{"compound": "the reaction Ru(chd)(CO)* → Ru(chd)* + CO* on Ru/Si-terminated CsCl-type RuSi(110)", "system": "chd: 1,3-cyclohexadiene", "method": "harmonic transition-state theory on optB88-vdW//rev-vdW-DF2", "remark": "the same calculation in rev-vdW-DF2 missed its lab check on barriers", "log10 of the forward rate constant in s⁻¹ (200 °C)": 6.7, "log10 of the forward rate constant in s⁻¹ (300 °C)": 7.7, "log10 of the forward rate constant in s⁻¹ (400 °C)": 8.5, "log10 of the backward rate constant in s⁻¹ (300 °C, per site at unit coverages)": 8.2}
{"compound": "TiSi2(131) surface step TiI4(ad) → TiI3(ad) + I(ad) (Strukturbericht C54, Si/Ti-terminated, cell edges a < b < c)", "method": "harmonic transition-state theory on r2SCAN+rVV10//rev-vdW-DF2", "remark": "the same calculation in rev-vdW-DF2 missed its lab check on barriers; the saddle has no imaginary mode on a rigid slab; it probably has a faster way to split", "log10 of the forward rate constant in s⁻¹ (200 °C)": 12.1, "log10 of the forward rate constant in s⁻¹ (300 °C)": 12.2, "log10 of the forward rate constant in s⁻¹ (400 °C)": 12.2, "log10 of the backward rate constant in s⁻¹ (300 °C, per site at unit coverages)": 6.6, "log10 of the reaction probability per collision from the gas (300 °C)": 0.0}
{"compound": "reaction MoO2Br2* + Si* → MoO2Br* + SiBr* on Si-terminated hexagonal MoSi2(10-11)", "method": "harmonic transition-state theory on optB88-vdW//rev-vdW-DF2", "remark": "the same calculation in rev-vdW-DF2 missed its lab check on barriers", "log10 of the forward rate constant in s⁻¹ (200 °C, per site at unit coverages)": 3.8, "log10 of the forward rate constant in s⁻¹ (300 °C, per site at unit coverages)": 5.3, "log10 of the forward rate constant in s⁻¹ (400 °C, per site at unit coverages)": 6.4, "log10 of the backward rate constant in s⁻¹ (300 °C, per site at unit coverages)": 2.5}
{"compound": "the reaction CHCCCH* → 2 CHC* on Si-terminated IrSi(011) (axes b < a < c)", "method": "harmonic transition-state theory on r2SCAN+rVV10//rev-vdW-DF2", "remark": "the same calculation in rev-vdW-DF2 missed its lab check on barriers; the barrier may be too low, as DFT didn't follow the whole path", "log10 of the forward rate constant in s⁻¹ (200 °C)": -5.2, "log10 of the forward rate constant in s⁻¹ (300 °C)": -1.8, "log10 of the forward rate constant in s⁻¹ (400 °C)": 0.5, "log10 of the backward rate constant in s⁻¹ (300 °C, per site at unit coverages)": 1.1, "log10 of the reaction probability per collision from the gas (300 °C)": 0.0}
{"compound": "CH4* → CH3* + H* on Ru(0001) at a CH3 precoverage of 6.9 nm⁻²", "system": "A = 1.02 nm²", "method": "harmonic transition-state theory on r2SCAN+rVV10//rev-vdW-DF2", "remark": "the same calculation in rev-vdW-DF2 missed its lab check on clean surfaces' barriers", "log10 of the forward rate constant in s⁻¹ (200 °C)": 4.3, "log10 of the forward rate constant in s⁻¹ (300 °C)": 5.4, "log10 of the forward rate constant in s⁻¹ (400 °C)": 6.1, "log10 of the backward rate constant in s⁻¹ (300 °C, per site at unit coverages)": 8.3, "log10 of the reaction probability per collision from the gas (300 °C, if the layer doesn't block it)": -6.3}
{"compound": "Rh(CO)* → Rh* + CO* on the Rh(111) surface", "method": "harmonic transition-state theory on r2SCAN+rVV10//rev-vdW-DF2", "remark": "the same calculation in rev-vdW-DF2 missed its lab check on barriers; the slab's lower magnetic state isn't used", "log10 of the forward rate constant in s⁻¹ (200 °C)": 9.6, "log10 of the forward rate constant in s⁻¹ (300 °C)": 10.2, "log10 of the forward rate constant in s⁻¹ (400 °C)": 10.6, "log10 of the backward rate constant in s⁻¹ (300 °C, per site at unit coverages)": 11.7}
{"compound": "dissociation of adsorbed cyclo[CH(SiCl3)CHCHCHCH] into cyclo[CH(SiCl2)CHCHCHCH]* and Cl* on Co/Si-terminated CoSi2(110)", "method": "harmonic transition-state theory on rev-vdW-DF2", "remark": "this method missed its lab check on barriers", "log10 of the forward rate constant in s⁻¹ (200 °C)": 3.5, "log10 of the forward rate constant in s⁻¹ (300 °C)": 5.0, "log10 of the forward rate constant in s⁻¹ (400 °C)": 6.0, "log10 of the backward rate constant in s⁻¹ (300 °C, per site at unit coverages)": -2.1, "log10 of the reaction probability per collision from the gas (300 °C)": -1.4}
{"compound": "H atom transfer from adsorbed AlH(CH3)Cl to the Al-terminated θ-CuAl2(001) surface, leaving Al(CH3)Cl*", "method": "harmonic transition-state theory on r2SCAN+rVV10//rev-vdW-DF2", "remark": "the same calculation in rev-vdW-DF2 missed its lab check on barriers", "log10 of the forward rate constant in s⁻¹ (200 °C)": 6.0, "log10 of the forward rate constant in s⁻¹ (300 °C)": 7.3, "log10 of the forward rate constant in s⁻¹ (400 °C)": 8.2, "log10 of the backward rate constant in s⁻¹ (300 °C, per site at unit coverages)": 10.2, "log10 of the reaction probability per collision from the gas (300 °C)": 0.0}
{"compound": "dissociation of adsorbed MoOCl4 into adsorbed MoOCl3 and Cl on CH3-precovered Mo(110) (7.1 CH3 per nm²)", "system": "A = 1.12 nm²", "method": "harmonic transition-state theory on optB88-vdW//rev-vdW-DF2", "remark": "the same calculation in rev-vdW-DF2 missed its lab check on clean surfaces' barriers; the layer rearranges into a higher form than its reference, and a lower one may exist; the barrier may be too high, as the path starts above the reactants' lowest state; may be too fast, as any rise to the separated fragments isn't counted", "log10 of the forward rate constant in s⁻¹ (200 °C)": 3.5, "log10 of the forward rate constant in s⁻¹ (300 °C)": 5.2, "log10 of the forward rate constant in s⁻¹ (400 °C)": 6.3}
{"compound": "the reaction CH2CCH* → CH2CC* + H* on Mo/N-terminated β-Mo2N(001)", "method": "harmonic transition-state theory on optB88-vdW//rev-vdW-DF2", "remark": "the same calculation in rev-vdW-DF2 missed its lab check on barriers; the program warned about an electronic state", "log10 of the forward rate constant in s⁻¹ (200 °C)": 10.5, "log10 of the forward rate constant in s⁻¹ (300 °C)": 10.9, "log10 of the forward rate constant in s⁻¹ (400 °C)": 11.2, "log10 of the backward rate constant in s⁻¹ (300 °C, per site at unit coverages)": 8.8}
{"compound": "Al(CH3)F(ads) → AlF(ads) + CH3(ads) on Al3Ta(110) with Al termination", "method": "harmonic transition-state theory on r2SCAN+rVV10//rev-vdW-DF2", "remark": "the same calculation in rev-vdW-DF2 missed its lab check on barriers; the saddle has no imaginary mode on a rigid slab", "log10 of the forward rate constant in s⁻¹ (200 °C)": 2.5, "log10 of the forward rate constant in s⁻¹ (300 °C)": 4.4, "log10 of the forward rate constant in s⁻¹ (400 °C)": 5.7, "log10 of the backward rate constant in s⁻¹ (300 °C, per site at unit coverages)": 12.3}
{"compound": "reaction AlH(Cp)* → Al(Cp)* + H* on Al-terminated γ-TiAl(110)", "method": "harmonic transition-state theory on optB88-vdW//rev-vdW-DF2", "remark": "the same calculation in rev-vdW-DF2 missed its lab check on barriers", "log10 of the forward rate constant in s⁻¹ (200 °C)": 8.7, "log10 of the forward rate constant in s⁻¹ (300 °C)": 9.6, "log10 of the forward rate constant in s⁻¹ (400 °C)": 10.2, "log10 of the backward rate constant in s⁻¹ (300 °C, per site at unit coverages)": 6.1}
{"compound": "NbI2* + H* -> NbI* + HI* step on the Si-terminated NbSi2(10-12) slab", "method": "harmonic transition-state theory on rev-vdW-DF2", "remark": "this method missed its lab check on barriers; the surface itself rearranges; a lower path, on which other bonds change too, may exist", "log10 of the forward rate constant in s⁻¹ (200 °C, per site at unit coverages)": -12.7, "log10 of the forward rate constant in s⁻¹ (300 °C, per site at unit coverages)": -8.1, "log10 of the forward rate constant in s⁻¹ (400 °C, per site at unit coverages)": -4.8, "log10 of the backward rate constant in s⁻¹ (300 °C, per site at unit coverages)": 7.6}
{"compound": "reaction Ti(CH3NCH2)(N(CH3)2)* → Ti(N(CH3)2)* + CH3NCH2* on N/Ti-terminated TiN(100)", "method": "harmonic transition-state theory on RPBE//rev-vdW-DF2", "log10 of the forward rate constant in s⁻¹ (200 °C)": -8.6, "log10 of the forward rate constant in s⁻¹ (300 °C)": -4.7, "log10 of the forward rate constant in s⁻¹ (400 °C)": -2.0, "log10 of the backward rate constant in s⁻¹ (300 °C, per site at unit coverages)": 11.9}
{"compound": "breakdown of Al(CH2CHCH2)I already adsorbed on Al/Rh-terminated RhAl(110) into AlI* and CH2CHCH2*", "method": "harmonic transition-state theory on rev-vdW-DF2", "remark": "this method missed its lab check on barriers", "log10 of the forward rate constant in s⁻¹ (200 °C)": 9.2, "log10 of the forward rate constant in s⁻¹ (300 °C)": 9.8, "log10 of the forward rate constant in s⁻¹ (400 °C)": 10.2, "log10 of the backward rate constant in s⁻¹ (300 °C, per site at unit coverages)": 7.3}
{"compound": "elementary step CH3CH(CH2)NCHCNC* → CH3C(CH2)NCHCNC* + H* on the Ni-terminated (100) surface of δ-Ni2Si (axes b < a < c)", "method": "harmonic transition-state theory on rev-vdW-DF2", "remark": "this method missed its lab check on barriers", "log10 of the forward rate constant in s⁻¹ (200 °C)": 6.6, "log10 of the forward rate constant in s⁻¹ (300 °C)": 7.7, "log10 of the forward rate constant in s⁻¹ (400 °C)": 8.5, "log10 of the backward rate constant in s⁻¹ (300 °C, per site at unit coverages)": 4.9}
{"compound": "W(110) surface reaction step N(CH3)2(s) + H2O(s) → HN(CH3)2(s) + OH(s), with (s) denoting an adsorbed surface species", "method": "harmonic transition-state theory on r2SCAN+rVV10//rev-vdW-DF2", "remark": "the same calculation in rev-vdW-DF2 missed its lab check on barriers", "log10 of the forward rate constant in s⁻¹ (200 °C, per site at unit coverages)": 7.5, "log10 of the forward rate constant in s⁻¹ (300 °C, per site at unit coverages)": 8.4, "log10 of the forward rate constant in s⁻¹ (400 °C, per site at unit coverages)": 9.0, "log10 of the backward rate constant in s⁻¹ (300 °C, per site at unit coverages)": 4.0}
{"compound": "reaction Al(N(CH3)2)2(iPr-amd)* → Al(N(CH3)2)(iPr-amd)* + N(CH3)2* on Al/Ni-terminated NiAl(110)", "system": "iPr-amd: N,N'-diisopropylacetamidinate", "method": "harmonic transition-state theory on optB88-vdW//rev-vdW-DF2", "remark": "the same calculation in rev-vdW-DF2 missed its lab check on barriers", "log10 of the forward rate constant in s⁻¹ (200 °C)": 9.0, "log10 of the forward rate constant in s⁻¹ (300 °C)": 9.5, "log10 of the forward rate constant in s⁻¹ (400 °C)": 9.9, "log10 of the backward rate constant in s⁻¹ (300 °C, per site at unit coverages)": 6.3, "log10 of the reaction probability per collision from the gas (300 °C)": 0.0}
{"compound": "decomposition of adsorbed Ta(NH3)F5 to adsorbed Ta(NH3)F4 and adsorbed F on the nitrogen-terminated (10-11) face of ε-TaN", "method": "harmonic transition-state theory on rev-vdW-DF2", "remark": "this method missed its lab check on barriers", "log10 of the forward rate constant in s⁻¹ (200 °C)": 10.2, "log10 of the forward rate constant in s⁻¹ (300 °C)": 10.6, "log10 of the forward rate constant in s⁻¹ (400 °C)": 11.0, "log10 of the backward rate constant in s⁻¹ (300 °C, per site at unit coverages)": 1.2}
{"compound": "iodine transfer from adsorbed SiBr2I to the Si-terminated TiSi(210) surface (b < c < a setting) to form adsorbed SiBr2", "method": "harmonic transition-state theory on RPBE//rev-vdW-DF2", "remark": "no saddle, as the path falls straight to the products", "log10 of the forward rate constant in s⁻¹ (200 °C)": 12.1, "log10 of the forward rate constant in s⁻¹ (300 °C)": 12.3, "log10 of the forward rate constant in s⁻¹ (400 °C)": 12.4, "log10 of the backward rate constant in s⁻¹ (300 °C, per site at unit coverages)": 12.2}
{"compound": "the reaction Pt(cyclo[CCHCHCHCH])* → Pt* + cyclo[CCHCHCHCH]* on Si-terminated PtSi(011) (axes b < a < c)", "method": "harmonic transition-state theory on rev-vdW-DF2", "remark": "this method missed its lab check on barriers; the saddle has no imaginary mode on a rigid slab", "log10 of the forward rate constant in s⁻¹ (200 °C)": 3.8, "log10 of the forward rate constant in s⁻¹ (300 °C)": 5.5, "log10 of the forward rate constant in s⁻¹ (400 °C)": 6.6, "log10 of the backward rate constant in s⁻¹ (300 °C, per site at unit coverages)": 9.8}
{"compound": "reaction Al(N(CH3)2)* → Al* + N(CH3)2* on Al/Sc-terminated Al3Sc(111)", "method": "harmonic transition-state theory on r2SCAN+rVV10//rev-vdW-DF2", "remark": "the same calculation in rev-vdW-DF2 missed its lab check on barriers", "log10 of the forward rate constant in s⁻¹ (200 °C)": 5.1, "log10 of the forward rate constant in s⁻¹ (300 °C)": 6.4, "log10 of the forward rate constant in s⁻¹ (400 °C)": 7.3, "log10 of the backward rate constant in s⁻¹ (300 °C, per site at unit coverages)": 8.1}
{"compound": "the reaction IrH(PF3)* → IrH* + PF3* on Ir(111)", "method": "harmonic transition-state theory on optB88-vdW//rev-vdW-DF2", "remark": "the same calculation in rev-vdW-DF2 missed its lab check on barriers; an earlier saddle may be higher", "log10 of the forward rate constant in s⁻¹ (200 °C)": 4.9, "log10 of the forward rate constant in s⁻¹ (300 °C)": 6.3, "log10 of the forward rate constant in s⁻¹ (400 °C)": 7.2, "log10 of the backward rate constant in s⁻¹ (300 °C, per site at unit coverages)": 6.5}
{"compound": "the reaction CH* → C* + H* on Ni/Si-terminated NiSi(010) (axes b < a < c)", "method": "harmonic transition-state theory on rev-vdW-DF2", "remark": "this method missed its lab check on barriers", "log10 of the forward rate constant in s⁻¹ (200 °C)": 3.9, "log10 of the forward rate constant in s⁻¹ (300 °C)": 5.5, "log10 of the forward rate constant in s⁻¹ (400 °C)": 6.7, "log10 of the backward rate constant in s⁻¹ (300 °C, per site at unit coverages)": 9.0}